crystal; space group; case; theory; remark; result
beta-Si3N4; -; iron-on-silicon substitution, total magnetization (μB): 4 for q = 0, 5 for q = -1; DFT-r2SCAN; "the spin is unsure; may be a broken-symmetry spin state"; "ΔQ (0/-1) 0.79 amu^½ Å; maximum ionic displacement between the 0 and -1 charge states 0.07 Å"
clean (110) facet of W; -; "reaction Hf(OiPr)4 → C12H27HfO4* + H* (by C-H scission; Hf(OiPr)4 = tetraisopropoxohafnium) at a full inhibitor layer of acetylacetone (enol) (bound by Hacac → C5H7O2* + ½ H2; 2.7 per nm²), at a gas pressure of 10 Pa, in a 1.48 nm² simulation cell"; transition-state theory on r²SCAN+rVV10; "not checked against measurements; with estimated vibrations"; "kB T² d ln k/dT for the reaction from the adsorbed state at 250 °C 1.98 eV; log10 of the pre-exponential factor for the reaction from the adsorbed state in s⁻¹ at 250 °C 9.6; log10 of the rate constant from the adsorbed state in s⁻¹ at 250 °C -9.4; log kb (base 10, backward reaction, s⁻¹) at 250 °C 5.6; base-10 logarithm of the reactive sticking coefficient, 250 °C -21.4"
amorphous Ga2O3; -; O atom (bonded to 3 Ga at 1.87 to 1.93 Å) (the lower in coupling of 2 such), pristine structure from quench run 4; LAK on r²SCAN geometries; "such values missed their lab check; a learned potential made the glass"; ¹⁷O QCC (C_Q) 3.73 MHz
an isolated pair of neutral Sc and Ta atoms; -; lowest electronic state found, classical scattering by the repulsive part of the potential, Sc striking Ta at rest, by laboratory energy; scalar-relativistic r²SCAN; not checked against measurements; "nuclear stopping cross section at 125 eV 163 eV Å²; nuclear stopping cross section at 375 eV 311 eV Å²; nuclear stopping cross section at 1248 eV 579 eV Å²; nuclear stopping cross section at 3745 eV 919 eV Å²"
aqueous Si-O scission with HF as the etching species (Si(OSiH3)F2-OSiH3 cluster for SiO2); -; 3 additional explicit water molecules, 1 M etchant, associative mechanism; PBE0-D3(BJ)/SMD//B3LYP-D4; "this method missed its lab check; the change with temperature is unreliable"; log10 of the reaction rate per bond in 1/s from the Eyring equation at 80 °C with 1 M etchant 4.0
amorphous In-Ga-Zn oxide (In:Ga:Zn = 2:1:3); -; "O atom (neighbours Zn at 2.05 Å (which has 5 O), Zn at 2.08 Å (4 O), In at 2.16 Å (5 O), In at 2.16 Å (5 O); 3.47 Å from the defect) at an O vacancy (charge +1; the missing O was bonded to 2 In and 2 Zn; nearest metals In at 1.8 Å, Zn at 1.8 Å, Zn at 2.4 Å, In at 2.4 Å and Zn at 3.7 Å)"; LAK on r²SCAN geometries; "a learned potential made the glass; it may ionize in a larger cell; this form is never the stable one in HSE06"; "s-orbital spin population in the atom's PAW sphere 0.005 electrons; p component of the local spin magnetization in the PAW sphere 0.052 electrons"
amorphous gallium zinc oxide with an atomic Ga:Zn ratio of 2:1; -; "O atom (neighbours Ga at 1.86 Å (which has 3 O), Ga at 1.87 Å (4 O), Ga at 2.06 Å (5 O); 2.69 Å from the defect) at an O vacancy holding one H (charge 0; as H on metal; the missing O was bonded to 2 Ga and 1 Zn; nearest metals Ga at 1.6 Å, Ga at 1.8 Å, Zn at 2.1 Å, Ga at 3.2 Å and Ga at 3.3 Å)"; LAK on r²SCAN geometries; "not checked against measurements; a learned potential made the glass; this form is never the stable one in HSE06"; "¹⁷O Fermi contact term -53.3 MHz; ¹⁷O hyperfine tensor eigenvalue closest to zero -39.7 MHz; principal value of A(¹⁷O) with the second-largest magnitude -40.1 MHz; largest-magnitude principal value of the ¹⁷O hyperfine tensor -80.1 MHz"
a 3-atom Ru cluster on bare RuO2(110); -; -; DFT-PBEsol; "the slab's magnetism may be an artefact; the same calculation in r2SCAN+rVV10 missed its lab check; reactions weren't searched for, so a lower one may exist"; ΔE (surface-bond-breaking vs lowest-energy intact configuration) -0.29 eV
gas-phase oxygen transfer MoCp2 + N2O → MoOCp2 + N2; -; -; ωB97X-D3(BJ); -; "ΔS‡(298 K, 1 bar) from separated reactants on the triplet surface -152.5 J/(mol K); vibrational zero-point energy of the triplet transition state relative to that of the isolated reactants -1.2 kJ mol⁻¹"
gaseous SiH2MeCl; -; name: chloro(methyl)silane; binary-encounter-Bethe (BEB) theory on Hartree-Fock orbitals with an ωB97M-V threshold; not checked against measurements; "peak electron-impact total ionization cross section (TICS) 9.74 Å²; peak position of the electron-impact ionization cross section 69 eV"
amorphous InGaZnO4; -; "O atom (bonded to 1 In, 1 Ga and 1 Zn; to 2 In and 1 Zn without the defect; 2.55 Å from the defect) at interstitial H (charge -1; as H on metal; nearest metals In at 1.8 Å, In at 2.0 Å, Ga at 2.7 Å, Zn at 2.7 Å and Zn at 3.0 Å)"; DFT-r2SCAN; "not checked against measurements; a learned potential made the glass; usually not the lowest form at this charge; includes a lasting rearrangement of the glass; without the cell's charged background, about 0.2 eV higher per unit of positive charge; with the core hole its sign may differ"; "ΔEB(O 1s, initial state) with respect to the pristine-film O average -0.69 eV; initial-state ΔBE(O 1s) vs. the same atom without the defect -0.11 eV"
F-covered Al(111) at a coverage of 10.9 F atoms/nm², starting from the clean surface; -; reaction HF(g) → F(surface) + 1/2 H2(g), surface unit cell of 0.83 nm²; RPBE//r²SCAN+rVV10; "r2SCAN+rVV10 missed its lab check; a rebuilt layer, which a real surface needn't reach"; mean ΔE_rxn from zero up to this coverage -1.39 eV
wurtzite-structure BeO with 4.17% of its cation sites occupied by Mg; -; σ = 0, monodomain, single SQS configuration, Be46Mg2O48; DFT-PBEsol; not checked against measurements; "piezoelectric strain constant d33 1.6 pm/V; piezoelectric strain constant d31 -0.8 pm/V; piezoelectric strain constant d15 -0.9 pm/V; piezoelectric strain coefficient d33,f of a laterally clamped film, along c 1.25 pm/V"
reaction Rh(acac)* → Rh(CH3C(O)CHC(CH2)O)* + H* on Si-terminated MnP-type RhSi(011) (axes b < a < c); -; acac: acetylacetonate; harmonic transition-state theory on RPBE//rev-vdW-DF2; the barrier may be too low, as DFT didn't follow the whole path; "log10 kf(200 °C) in s⁻¹ 8.6; log10 kf(300 °C) in s⁻¹ 9.5; log10 kf(400 °C) in s⁻¹ 10.0; log10 of the backward rate constant in site⁻¹ s⁻¹ at 300 °C and unit coverages 12.6"
bulk crystalline CaO; Fm-3m; etch reaction CaO(s) + 2 H(Me2amd)(g) → Ca(Me2amd)2(g) + H2O(g) (Me2amd = N,N'-dimethylacetamidinate); RPBE//r²SCAN+rVV10; only r2SCAN+rVV10 has a lab check's verdict; net reaction energy per atom removed 1.34 eV
hydroxylated monoclinic ZrO2(-111), with 4.5 bridging OH per nm²; -; "Si atom (in Cl2HSi; bonded to H and 2 Cl, and to 2 O of the surface) of reacted SiHCl3 (split into Cl2HSi (on O and Zr) and Cl (on Zr)), coverage 0.75 per nm²"; PBEsol ΔSCF on r²SCAN+rVV10 geometries; "its lab check passed, but had no case like this; other products may be lower"; Si 2p3/2 XPS peak position on a binding-energy scale zeroed at the adsorbate-free surface's vacuum level and calibrated with one measured line 106.85 eV